DFT results

| crystal | system | method | remark | change on doping in the energy of the conduction valley at 0.25 of the way from K to H relative to the band edge [eV] |
|---|---|---|---|---|
| 2H-MoSe2 (P63/mmc) with P on 1.56% of the Se sites (5.0×10²⁰ cm⁻³) | bulk layered crystal, periodic array of neutral dopants, at the undoped r2SCAN+rVV10 lattice, no spin-orbit coupling | r2SCAN on r2SCAN+rVV10 geometries | not checked against measurements | -0.015 |